TiSi₂O₆ (C2/c, No. 15) by HSE -> calculated least direct gap 5.25 eV, calculated band gap with spin-orbit coupling 5.22 eV
AlNb₄Te₈ (R3m, No. 160) by HSE -> calculated least direct gap 0.86 eV
La3Ti3O8Se2 (P21/m) by HSE -> calculated least direct gap 1.76 eV
Fr₅TlCl₆ (C2/m, No. 12) by r²SCAN+rVV10 -> calculated least direct gap 4.80 eV, calculated band gap with spin-orbit coupling 4.50 eV, calculated least direct gap with spin-orbit coupling 4.50 eV
TlVCl₄ (I4₁/amd, No. 141) by HSE -> calculated least direct gap 3.29 eV, calculated band gap with spin-orbit coupling 3.16 eV
LiYUS₄ (Imma, No. 74) by HSE -> calculated least direct gap 2.22 eV
AcH₃F₆ (R3m, No. 160) by HSE -> calculated least direct gap 9.48 eV, calculated band gap with spin-orbit coupling 9.49 eV, calculated least direct gap with spin-orbit coupling 9.49 eV
Rb₂TaSeCl₅ (I4mm, No. 107) by HSE -> calculated least direct gap 2.83 eV, calculated band gap with spin-orbit coupling 2.72 eV, calculated least direct gap with spin-orbit coupling 2.72 eV
LaPrBr₅ (P2₁/m, No. 11) by r²SCAN+rVV10 (remark: 4f levels left out) -> calculated least direct gap 0.74 eV
Cd₂TcBr₈ (C2/m, No. 12) by HSE -> calculated least direct gap 2.40 eV
Li₄Ag₃SrF₁₂ (Im-3, No. 204) by HSE -> calculated least direct gap 3.67 eV
MgGaVO₄ (Imma, No. 74) by HSE -> calculated least direct gap 3.28 eV
SrCa3IrO6 (C2) by r²SCAN -> calculated least direct gap 0.31 eV
Li₃DySe₃ (R-3, No. 148) by r²SCAN (remark: 4f levels left out) -> calculated least direct gap 3.33 eV
Cs2Mg(SeO4)2·6H2O (P21/c) by HSE -> calculated least direct gap 6.20 eV, calculated band gap with spin-orbit coupling 6.18 eV
C14H13NO5 (P-1) by HSE -> calculated least direct gap 3.67 eV, calculated band gap with spin-orbit coupling 3.65 eV